Ga2LaPt2 in P4/nmm, no. 129 by HSE06 hybrid DFT (remark: doubtful: the cell is unstable against strain in DFT) → elastic stiffness coefficient c11 143.4 GPa, elastic stiffness coefficient c12 97.78 GPa, elastic stiffness coefficient c13 120.6 GPa, elastic stiffness coefficient c33 166.6 GPa, elastic stiffness coefficient c44 51.88 GPa
Ge2N4Si in I-42d, no. 122, +1% strain applied along the [001] axis by GGA-PBEsol → V/N 10.7 Å³/atom